Simulation summary

| Formula | Space group | Functional | Phonon-limited resistivity at 300 K, with spin-orbit coupling [μΩ cm] | Mean free path of electrons at 300 K, with spin-orbit coupling [nm] |
|---|---|---|---|---|
| Sr<sub>4</sub>Cd<sub>3</sub>Tl | #139 | phonons alone in PBEsol, at 300 K, with spin-orbit coupling | 37.72 | 5.9 |